Calculated properties

bare TiN(100) surface, reaction [C6H6N]* + SiH3(NSi2H6) → NSi2H6* + [C6H6N]SiH3 at a full inhibitor layer of aniline (bound by aniline → C6H6N* + ½ H2; 4.5 per nm²), 1.78 nm² periodic slab model by r²SCAN+rVV10 (remark: other bonds change too) → shorter reacting Si-N distance at the transition state 1.96 Å, longer reacting Si-N distance at the transition state 2.26 Å, reacting N···Ti separation at the transition state 2.38 Å
non-crystalline SiO2 with 4.1 surface OH groups per square nanometer, reaction O-[C4H12NSi]* + Mo(NMe2)4 → O-Mo(NMe2)3* + [C4H12NSi]NMe2 (Mo(NMe2)4 = tetrakis(dimethylamido)molybdenum) at a full inhibitor layer of bis(dimethylamino)dimethylsilane (bound by SiMe2(NMe2)2 + H* → SiC4H12N* + C2H7N; 2.1 per nm²), less one molecule per cell,, 1.45 nm² periodic slab model by r²SCAN+rVV10 (remark: an unconfirmed saddle; one patch of a glass that a learned potential made; the reference layer relaxed to a lower form; the slab has a lower form) → reacting Si···N separation at the transition state 2.59 Å, reacting Mo···O separation at the transition state 3.48 Å, reacting Si···O separation at the transition state 1.72 Å, reacting Mo···N separation at the transition state 2.06 Å